DFT results

Compound  Symmetry  Theory  Result
Sn5Si3  Amm2  r2SCAN meta-GGA  energy of formation 0.1 eV/atom
orthorhombic GaAl2PAs2  Immm  HSE06 hybrid DFT  lowest optical phonon at the zone centre (negative if imaginary) 67.72 cm⁻¹